First-principles data

Task: estimate the r2SCAN result for delafossite CuInO2 in R-3m (+1.5% uniaxial strain along [11-20]).
Answer: calculated direct band gap 1.162 eV

Task: estimate the r2SCAN result for ZrAgGa2 in P4/mmm.
Answer: resistivity ρ at 300 K 16.0 micro-ohm cm

Task: estimate the r2SCAN result for cubic Be₄TeO₃ in P-43m.
Answer: atomic volume 10.4 A^3/atom

Task: estimate the vdW-DF3-opt1 result for C4N6 in Cmce (at 6 GPa).
Answer: lowest q = 0 optical phonon frequency ν_opt (minus sign if imaginary) 55.57 cm-1

Q: What does PET-OMat-S (machine-learned potential) give for trigonal In₃NAs₂ in P3m1?
A: The atomic volume is 24.8 A^3/atom.

Task: estimate the r2SCAN result for monoclinic AlBiPAs in Cc.
Answer: calculated energy band gap 0.74 eV

Q: What does PET-OMat-S (machine-learned potential) give for Mn2FeCo3Si6 in C2/m?
A: The B_0 is 224 GPa.

Task: estimate the MACE-MPA-0+D3(BJ) (machine-learned potential) result for monoclinic Bi₂Ag₂Ba₂SeS₅ in Pm.
Answer: Voigt–Reuss–Hill shear modulus 20.54 GPa, isotropic Young's modulus in the Voigt–Reuss–Hill (VRH) scheme 53.57 GPa, highest Gamma-point phonon wavenumber of the calculated cell 262.6 cm-1, ΔH_mix relative to BaAgBiSe₃ (P21/m) and BaAgBiS₃ (P21/m) 1.647 meV per atom, Voigt-Reuss-Hill Poisson ratio ν_VRH 0.304 and aggregate compressional wave velocity V_P 3.467 km s⁻¹

Task: estimate the HSE06+D3(BJ) result for triclinic NbSe₂Br₂ in P-1.
Answer: calculated energy band gap 1.76 eV

Task: estimate the r2SCAN result for tetragonal CuScMg in I4mm (remark: without LO-TO splitting).
Answer: top zone-centre optical mode 258 cm-1

Q: What does MS-PBEl give for orthorhombic Mo₂WTaP₄ in Pmm2 (remark: doubtful: it includes the strain energy of another functional's geometry)?
A: The enthalpy of formation is -0.59 eV/atom.

Q: What does PBEsol give for Au3NbSe2Te2 in Cmm2?
A: The average electron effective mass is 0.29 m_e.

Task: estimate the r2SCAN result for monoclinic H₂MgO₂ in Cm.
Answer: static k value 6.2
In the lab, H2MgO2 (brucite, P-3m1) shows a static permittivity of 8.9.

Q: What does PBEsol give for monoclinic ordered Mg₀.₆Cd₀.₄O in C2/m?
A: The calculated energy band gap is 1.44 eV.

Q: What does PBEsol give for tetragonal Ga₃AsBi₂ in I-4m2 (on the lattice of Ga3AsSb2)?
A: The density of states within about 0.2 eV of the Fermi energy is 0.062 states/eV per atom.

Q: What does PET-OMat-S (machine-learned potential) give for tetragonal NiLaGe in P4/nmm?
A: The second-order elastic constant C44 is 19.03 GPa, the Voigt-Reuss-Hill Poisson ratio ν_VRH is 0.315, the aggregate compressional wave velocity V_P is 3.821 km s⁻¹, the transverse wave speed c_T in a polycrystalline solid is 1.986 km s⁻¹ and the Debye temperature derived from elastic moduli is 239.9 K.